{"compound": "Cu₄Ca₃CsCl₁₂", "space_group": "R32, rhombohedral", "method": "r²SCAN+U+rVV10", "volume [Å³/atom]": 28.5}
{"compound": "TiMn₃Cu₂S₈", "space_group": "R3̄m, rhombohedral", "method": "r²SCAN", "volume [Å³/atom]": 17.5}